According to r²SCAN, Ni at the Σ3 (111)[11̄0] symmetric tilt grain boundary in bcc W (interstitial solute, 1.44×10¹⁴ atoms/cm²) has a nearest-neighbor Ni-W distance (shortest) of 2.28 Å, a Bader partial charge on the Ni solute of -0.70 e and a solute-induced expansion normal to the boundary (relative to the clean boundary) of 0.15 Å.